First-principles data

Formula	Symmetry	Functional	Volume [Å³/atom]
ordered LaSe0.8S0.2	I4/mmm, tetragonal	DFT-PBEsol	26.7
GaGeO3	P-31m, trigonal	MACE-MPA-0 (machine-learned potential)	13.0
V2CoNi2Si4	P3m1, trigonal	DFT-PBEsol	13.2
SrSiBi2O8	P-3, trigonal	hybrid DFT (HSE06)	14.0
YScCr2O8	I-4m2, tetragonal	DFT-PBEsol	12.2
ordered NbCoSi0.5Ge0.5	P-4m2, tetragonal	hybrid DFT (HSE06)	14.6
ZrGeSi2O8	Pm, monoclinic	DFT (r2SCAN)	9.4
Sc2SnN	R-3m, rhombohedral	SevenNet-l3i5 (machine-learned potential)	17.4